Simulation summary

* shorted FeCAP made of (111)-oriented Pca21 ZrO2 and Ru(0001) electrodes, 6 cation planes thick, hcp Ru strained to fit the film, abrupt single-domain model, polarization counted from cubic fluorite, polarized from bottom to top, with one O vacancy just above cation plane 1 from the bottom (by its place in the cubic fluorite), on a site that is fourfold in the bulk, one per 46 Å², neutral cell: PBEsol on r2SCAN+rVV10 geometries (remark: not checked against measurements; includes a local reversal of the film's polarization) formation energy of a vacancy with respect to O2 at 0 K, without correction 4.51 eV
* Pca2_1 Hf0.5Zr0.5O2(111) ferroelectric capacitor with Ir(111) electrodes under short-circuit boundary conditions, 6 cation planes thick, ordered alloy, fcc Ir strained to fit the film, abrupt single-domain model, polarization counted from cubic fluorite, polarized from bottom to top, with one O vacancy just under cation plane 6 from the bottom (by its place in the cubic fluorite), on a site that is threefold in the bulk, one per 45 Å², neutral cell: LDA on r2SCAN+rVV10 geometries (remark: not checked against measurements; the vacancy moved to another sort of site, and these values are for that one) formation energy of a vacancy with respect to O2 at 0 K, without correction 3.56 eV
* wurtzite AlN(0001) film sandwiched between two Al(111) electrodes under short-circuit boundary conditions, 8 cation planes thick, fcc Al strained to fit the film, abrupt single-domain model, polarized from bottom to top, with one N vacancy in the layer of cation plane 2 from the bottom, one per 58 Å², neutral cell: PBEsol with a finer k-mesh on r2SCAN+rVV10 geometries (remark: not checked against measurements; an electrode reconstructed) formation energy of a vacancy with respect to N2 at 0 K, without correction 4.95 eV
* Pca2_1 Hf0.5Zr0.5O2(111) ferroelectric capacitor with Rh(111) electrodes under short-circuit boundary conditions, 6 cation planes thick, ordered alloy, fcc Rh strained to fit the film, abrupt single-domain model, polarization counted from cubic fluorite, polarized from bottom to top, with one O vacancy just above cation plane 4 from the bottom (by its place in the cubic fluorite), on a site that is fourfold in the bulk, one per 45 Å², neutral cell: RPBE on r2SCAN+rVV10 geometries (remark: not checked against measurements) formation energy of a vacancy with respect to O2 at 0 K, without correction 5.44 eV